DFT results

| formula | symmetry | system | method | remark | formation energy from the elements [eV per atom] | lab value |
|---|---|---|---|---|---|---|
| ZnSiO3 | R32 | - | revPBE+D3 | - | -2.08 | ZnSiO3 (phase not stated): formation enthalpy -294.6 kcal/mol (298 K) |
| tetragonal HgPdCs2I6 | I4/mmm, No. 139 | - | PW91 | - | -1.07 | - |
| monoclinic Si7CGe6 | Cm, No. 8 | - | MACE-MPA-0 (machine-learned potential) | - | 0.15 | - |
| monoclinic Ge2SiN4 | Pm, No. 6 | - | PET-OMAD-S (machine-learned potential) | - | -0.54 | - |
| tetragonal Pb2Cs2Br5Cl | I4/mmm, No. 139 | - | PBEsol | - | -1.44 | - |
| rhombohedral Cr2Cl3Br3 | R3, No. 146 | - | rev-vdW-DF2 | - | -1.15 | - |
| Cs2Pb2Cl3I2Br | Pmmm | - | r²SCAN+SOC | doubtful: it includes the strain energy of another functional's geometry | -1.51 | - |
| SrPbZrTiO6 | Pm | - | PBE | - | -2.81 | - |
| tetragonal RhLaGe3 | I4mm, No. 107 | - | r²SCAN+rVV10 | doubtful: it includes the strain energy of another functional's geometry | -0.82 | - |
| trigonal Bi3Te2Se | P3m1, No. 156 | - | PBE+D3 | - | -0.25 | - |
| K2TiF6 | P-3m1 | - | PBE | - | -3.25 | - |
| orthorhombic MgSeO4 | Cmcm, No. 63 | - | rSCAN | doubtful: it includes the strain energy of another functional's geometry | -1.60 | MgSeO4 (phase not stated): formation enthalpy -968.51 kJ/mol (298 K) |
| wurtzite CdS | - | - | PBE+D4 | doubtful: it includes the strain energy of another functional's geometry | -0.69 | formation enthalpy -161.9 kJ/mol, or -0.839 eV/atom (hexagonal) |
| tetradymite-type Bi2Se2Te | - | - | LDA | doubtful: it includes the strain energy of another functional's geometry | -0.28 | formation enthalpy -128 kJ/mol |
| tetragonal MgBaSi | P4/nmm, No. 129 | - | r²SCAN+rVV10 | doubtful: it includes the strain energy of another functional's geometry | -0.49 | - |
| MnP-type PdGe | - | - | PBE | - | -0.45 | - |
| monoclinic Ga3InAl2As4N2 | Cm, No. 8 | - | PET-MAD-S 1.6 (machine-learned potential) | - | -0.46 | - |
| trigonal HgCdSSe | P3m1, No. 156 | - | PBE | doubtful: it includes the strain energy of another functional's geometry | -0.35 | - |
| CdHgZn2Se4 | Pm | - | PBEsol | - | -0.50 | - |
| fluorite-type SrCl2 | Fm-3m, No. 225 | - | SCAN | doubtful: it includes the strain energy of another functional's geometry | -2.85 | formation enthalpy -198.1 kcal/mol (single crystal, 298 K) |
| monoclinic In2SSe | Cm, No. 8 | - | PBE+D3(BJ) | - | -0.53 | - |
| NaCl-type InAs | - | - | PBE+D3(BJ) | doubtful: it includes the strain energy of another functional's geometry | -0.04 | InAs (F-43m): formation enthalpy -58.6 kJ/mol, or -0.304 eV/atom (298 K) |
| L11 CuPt | - | - | PBE | - | -0.16 | - |
| tetragonal Na3AsS4 | P-421c, No. 114 | - | PBE+D3 | - | -0.93 | - |
| GaIn5Te4Se2 | - | 2D slab | AM05 | - | -0.39 | - |
| monoclinic W2VNbS7Se | Pm, No. 6 | - | PBE+D3(BJ) | - | -0.96 | - |
| KH | Fm-3m | - | vdW-DF-C09 | - | -0.39 | formation enthalpy -13.6 kcal/mol (298 K) |
| HfTi4S5Se5 | P3m1 | - | r²SCAN+D3(BJ) | - | -1.47 | - |
| Sn2ZrSeS5 | - | 2D slab | PBEsol | - | -0.74 | - |
| tetragonal MgKSb | P4/nmm, No. 129 | - | vdW-DF-cx | doubtful: it includes the strain energy of another functional's geometry | -0.66 | - |
| Re3Se4Cl | P-1 | sheet, 1 layer | PBE+D3(BJ) | - | -0.38 | - |
| orthorhombic TiCaO3 | Imma, No. 74 | - | PBE | - | -3.16 | TiCaO3 (Pnma): formation enthalpy -1660.6 kJ/mol (298 K) |